When RuIrNiAl3 (P4mm) is calculated with PBEsol, the formation enthalpy is -0.78 eV per atom.
We ran r2SCAN+D3(BJ)-ATM on In<sub>3</sub>Ga<sub>2</sub>AlAs<sub>6</sub> (indium gallium aluminum arsenide) (C222, No. 21) and found that its formation enthalpy is -0.42 eV per atom.
When AgZn<sub>2</sub>I<sub>5</sub> (silver zinc iodide) (P1, No. 1) (at 4.5 gigapascals) is calculated with r²SCAN (remark: without LO-TO splitting), the top zone-centre optical mode is 215 cm-1.
When GaO<sub>3</sub>Sb (Pcca, No. 54) is calculated with r²SCAN, the formation enthalpy is -1.68 eV per atom.
We ran HSE06 on N<sub>2</sub>O<sub>3</sub>Ti<sub>3</sub> (Cmcm, No. 63) and found that its theoretical bandgap energy is 2.77 eV.
We ran SCAN on the Ni-Au-Al compound Ni<sub>2</sub>AuAl (P4/mmm, No. 123) (remark: doubtful: the average over energy may be far from the value at the Fermi level itself, and can even change the other way) and found that its D(E) averaged from about 0.2 eV below to about 0.2 eV above E<sub>F</sub> is 0.441 states/eV per atom and its Fermi velocity averaged over the Fermi surface is 2.158 10⁵ m/s.
When Al<sub>2</sub>InNP<sub>2</sub> (Imm2, No. 44) (at 4 gigapascals) is calculated with AM05, the theoretical E<sub>g</sub> (direct) is 1.033 eV.
When Ni2CuAl (P4/mmm) is calculated with r2SCAN+rVV10, the cell volume per atom is 11.1 Å^3/atom.
We ran PBEsol on Au<sub>4</sub>K<sub>4</sub>SSe<sub>3</sub> (Pm, No. 6) and found that its one-third of the trace of the high-frequency dielectric tensor is 4.563 and its orientationally averaged refractive index in the long-wavelength limit is 2.136.
We ran LDA on Ge<sub>3</sub>PbSi<sub>2</sub> (Imm2, No. 44) and found that its theoretical bandgap energy is 0.00 eV.
When AlO<sub>4</sub>P (P2<sub>1</sub>, No. 4) (ε<sub>biax</sub> = -1.2% in the (001) plane) is calculated with PET-OMat-S (machine-learned potential), the lowest zone-center optical phonon frequency (negative if imaginary) is 48.40 cm-1.
When GaO<sub>8</sub>P<sub>2</sub>Rb<sub>3</sub> (C2/m, No. 12) is calculated with r²SCAN (remark: doubtful), the hole effective mass (harmonic mean over directions) is 2.252 m_0.
When Al<sub>3</sub>AsPSb (Cm, No. 8) is calculated with PET-OMat-S (machine-learned potential), the lowest zone-center optical phonon frequency (negative if imaginary) is 77.35 cm-1, the lattice thermal conductivity at 300 K, averaged over x, y and z is 27.64 W/m-K and the mean κ<sub>lat</sub> of the monoisotopic crystal at T = 300 K is 27.96 W/m-K.
We ran r²SCAN on SrLuAgSe<sub>3</sub> (strontium lutetium silver selenide) (Cmcm, No. 63) and found that its static dielectric constant is 17.8.
When the Mg-Ni-Pt-Zn compound MgNiPtZn (F-43m, No. 216) is calculated with MACE-MPA-0 (machine-learned potential), the lowest zone-center optical phonon frequency (negative if imaginary) is 126.0 cm-1.
When In<sub>2</sub>Ga<sub>2</sub>Al<sub>3</sub>P<sub>7</sub> (indium gallium aluminum phosphide) (R3m, No. 160) is calculated with PET-OMat-S (machine-learned potential), the Hill shear modulus is 41.44 GPa, the Young's modulus (Voigt–Reuss–Hill average) is 104.4 GPa, the elastic constant C<sub>11</sub> is 132.8 GPa, the elastic constant C<sub>12</sub> is 44.15 GPa, the elastic constant C<sub>13</sub> is 37.13 GPa and the elastic constant C<sub>33</sub> is 151.0 GPa.